We ran TPSS on CrPd₉Ag₂ in P4/mmm (ferromagnetic order) (remark: doubtful: it includes the strain energy of another functional's geometry) and found that its E_form is -0.04 eV per atom. When CrPt₂ in Cmcm is calculated with vdW-DF-cx (remark: doubtful: it includes the strain energy of another functional's geometry), the E_form is -0.14 eV per atom. We ran rMS-RPBEl on Ba₃As₂Sb in P-62m and found that its E_form is -1.10 eV per atom. We ran MACE-MPA-0 (machine-learned potential) on Sr₃PbSn₂O₉ in P-3m1 and found that its E_form is -2.14 eV per atom. When Ba₅Mg in C2/m is calculated with r2SCAN+SOC, the E_form is 0.02 eV per atom. When Pd₅Bi in Cmme is calculated with HSE06, the E_form is -0.35 eV per atom. When La₆InGa₂ in P-62m is calculated with HSE06, the E_form is -0.48 eV per atom. When Pb₂CdSnTe₄ in I4/mmm is calculated with PBEsol, the E_form is -0.31 eV per atom.